Calculated properties

1. Ba5Bi3O (I4/mcm), (101) surface, ending in half a plane of Ba over Bi, pattern: 1 of 2 that end so: r2SCAN+rVV10 average surface stress (f_xx + f_yy)/2 (positive in tension) 0.4 N/m
2. Mg(ClO4)2·2H2O (C2/m), (20-1) surface, ending in 2 H over O: r2SCAN+rVV10 average surface stress (f_xx + f_yy)/2 (positive in tension) 0.2 N/m
3. MoN (Pnma), (100) surface, ending in N over 2 Mo: DFT (r2SCAN) average surface stress (f_xx + f_yy)/2 (positive in tension) -0.8 N/m
4. cesium thulium cadmium telluride CsTmCdTe3 (Cmcm, No. 63), (010) face, terminated by a half-occupied layer of Cs over 2 Te: r2SCAN+rVV10 (remark: 4f levels left out) average surface stress (f_xx + f_yy)/2 (positive in tension) 0.0 N/m
5. mu-Nb6Co7 (R-3m), (01-12) surface, ending in Nb2Co2 over Co: DFT (r2SCAN) average surface stress (f_xx + f_yy)/2 (positive in tension) 2.8 N/m
6. Sc3SeS2(010) surface (Immm, No. 71), terminated by Sc3SeS2 over Sc3SeS2: DFT (r2SCAN) average surface stress (f_xx + f_yy)/2 (positive in tension) 2.5 N/m
7. La2MgNi2 (P4/mbm), (110) surface, ending in half a plane of Mg over La: DFT (r2SCAN) average surface stress (f_xx + f_yy)/2 (positive in tension) 0.7 N/m
8. lanthanum cobalt arsenide LaCo2As2 (I4/mmm, No. 139), (101) face, terminated by a half-occupied layer of La over Co: DFT (r2SCAN) average surface stress (f_xx + f_yy)/2 (positive in tension) 0.1 N/m